| compound | case | theory | remark | IR intensity per cell from the dynamic dipole normal to the surface [km/mol] |
|---|---|---|---|---|
| α-cristobalite SiO2(101) with 4.9 single silanols per nm² | band of the skeletal bend at C bonded to O and Ru (mixed with the skeletal bend at Ru bonded to seven C and O; skeletal bend at CH bonded to two C and Ru; the highest in wavenumber of 3 such; 2 modes per cell) at the reacting site after the step O-H* + RuCpEt(CO)2 → O-Ru(C5H5)(CO)2* + C2H6, 1.6 nm² cell | rev-vdW-DF2 | not checked against measurements; the product may have lower forms | 20 |